DFT (r2SCAN) gives InGaZnO4:S (R3m) at a doping concentration of 7.7×10²⁰ cm⁻³ (1.56% of O replaced) (crystal with Ga and Zn in separate layers, periodic array of neutral dopants, site beside 1 Ga and 3 Zn, at the undoped r2SCAN lattice, site symmetry 3m) (remark: not checked against measurements; another form is close in energy, and other methods may prefer it) a ⟨dNN⟩ around S of 2.252 Å, a minimum nearest-neighbor bond length d_min of S of 2.238 Å, a maximum nearest-neighbor (NN) distance d_max of S of 2.293 Å, a distance of S from the ideal lattice position of 0.20 Å, an avg. NN bond length of the replaced host atom (undoped) of 1.988 Å and a mean stress-free linear lattice strain of 0.296 %.